First-principles data

r²SCAN+rVV10 predicts that Cl8KPuSn2 in P-1, no. 2 has an electron density of states mass of 8.4 m_e, an effective density of conduction states at 300 K of 6.1e+20 per cm³, a distance to the next conduction band of its spin of 0.01 eV, a distance to the conduction bottom of the other spin of 1.53 eV, a hole density of states mass of 20 m_e and an effective density of valence states at 300 K of 2.3e+21 per cm³.
r²SCAN+rVV10 predicts that CoCsS3Tm in Cmcm, no. 63 has an electron density of states mass of 4.9 m_e, an effective density of conduction states at 300 K of 2.7e+20 per cm³, a distance to the next conduction band of its spin of 0.17 eV, a hole mass of 1.3 m_e, a hole density of states mass of 2.5 m_e and an effective density of valence states at 300 K of 1e+20 per cm³.
r²SCAN+U predicts that O3V2 in Iba2, no. 45 has an electron density of states mass of 2.4 m_e, an effective density of conduction states at 300 K of 9.2e+19 per cm³, a distance to the next conduction band of its spin of 0.17 eV, a hole mass of 28 m_e, a hole density of states mass of 20 m_e and an effective density of valence states at 300 K of 2.2e+21 per cm³.
DFT (r2SCAN) gives HfO7Si2Sn in C2, no. 5 an electron density of states mass of 1.4 m_e, an effective density of conduction states at 300 K of 4.2e+19 per cm³, a distance to the next conduction band of 1.06 eV, a hole mass of 2.4 m_e, a hole density of states mass of 3.8 m_e and an effective density of valence states at 300 K of 1.9e+20 per cm³.
r²SCAN+rVV10 predicts that LaYTe3 in Pnma has an electron density of states mass of 0.38 m_e, an effective density of conduction states at 300 K of 5.9e+18 per cm³, a distance to the next conduction band of 0.43 eV, a hole mass of 0.68 m_e, a hole density of states mass of 1.3 m_e and an effective density of valence states at 300 K of 3.6e+19 per cm³.
DFT (r2SCAN) gives F7Rb3Si in P4/mbm, no. 127 an electron density of states mass of 0.50 m_e, an effective density of conduction states at 300 K of 8.9e+18 per cm³, a distance to the next conduction band of 1.96 eV, a hole mass of 4.7 m_e, a hole density of states mass of 20 m_e and an effective density of valence states at 300 K of 2.2e+21 per cm³.
DFT (r2SCAN) predicts that GdAu2O4 in C2/c has an electron density of states mass of 4.7 m_e, an effective density of conduction states at 300 K of 2.6e+20 per cm³, a distance to the next conduction band of its spin of 0.00 eV, a hole mass of 10 m_e, a hole density of states mass of 11 m_e and an effective density of valence states at 300 K of 9.4e+20 per cm³.
r²SCAN+rVV10 gives C20H16FeN6O10 in P-1, no. 2 an electron density of states mass of 3.1 m_e, an effective density of conduction states at 300 K of 1.4e+20 per cm³, a distance to the next conduction band of its spin of 0.12 eV, a distance to the conduction bottom of the other spin of 0.04 eV, a hole density of states mass of 12 m_e and an effective density of valence states at 300 K of 1e+21 per cm³.
DFT (r2SCAN) predicts that berlinite (AlO4P) has an electron density of states mass of 0.51 m_e, an effective density of conduction states at 300 K of 9.2e+18 per cm³, a distance to the next conduction band of 1.26 eV, a hole mass of 7.4 m_e, a hole density of states mass of 13 m_e and an effective density of valence states at 300 K of 1.2e+21 per cm³.
DFT (r2SCAN) gives HfO6Sr2Ti in Fm-3m, no. 225 an electron density of states mass of 2.5 m_e, an effective density of conduction states at 300 K of 9.9e+19 per cm³, a distance to the next conduction band of 0.00 eV, a hole mass of 1.9 m_e, a hole density of states mass of 5.6 m_e and an effective density of valence states at 300 K of 3.3e+20 per cm³.
DFT (r2SCAN) gives ClF2Pd in P1, no. 1 an electron density of states mass of 5.4 m_e, an effective density of conduction states at 300 K of 3.1e+20 per cm³, a distance to the next conduction band of its spin of 0.13 eV, a hole mass of 1.1 m_e, a hole density of states mass of 3.3 m_e and an effective density of valence states at 300 K of 1.5e+20 per cm³.
r²SCAN+rVV10 gives N2Sr6Te3 in R-3c, no. 167 an electron density of states mass of 0.47 m_e, an effective density of conduction states at 300 K of 8.1e+18 per cm³, a distance to the next conduction band of 0.09 eV, a hole mass of 0.83 m_e, a hole density of states mass of 0.90 m_e and an effective density of valence states at 300 K of 2.1e+19 per cm³.
r²SCAN+rVV10 predicts that C11H11Br2N2Sb in P21/m, no. 11 has an electron density of states mass of 3.9 m_e, an effective density of conduction states at 300 K of 1.9e+20 per cm³, a distance to the next conduction band of 0.07 eV, a hole mass of 8.0 m_e, a hole density of states mass of 5.7 m_e and an effective density of valence states at 300 K of 3.4e+20 per cm³.
DFT (r2SCAN) predicts that PbCeWO6 in P-31c has an electron density of states mass of 36 m_e, an effective density of conduction states at 300 K of 5.5e+21 per cm³, a distance to the next conduction band of 0.00 eV, a hole mass of 0.76 m_e, a hole density of states mass of 0.74 m_e and an effective density of valence states at 300 K of 1.6e+19 per cm³.
DFT (r2SCAN) gives Ga2SSe2 in Cc, no. 9 an electron density of states mass of 0.23 m_e, an effective density of conduction states at 300 K of 2.8e+18 per cm³, a distance to the next conduction band of 0.47 eV, a hole mass of 1.3 m_e, a hole density of states mass of 2.6 m_e and an effective density of valence states at 300 K of 1.1e+20 per cm³.
DFT (r2SCAN) gives BBrF4Sr in Pmn21, no. 31 an electron density of states mass of 0.53 m_e, an effective density of conduction states at 300 K of 9.6e+18 per cm³, a distance to the next conduction band of 0.30 eV, a hole mass of 1.3 m_e, a hole density of states mass of 8.4 m_e and an effective density of valence states at 300 K of 6.1e+20 per cm³.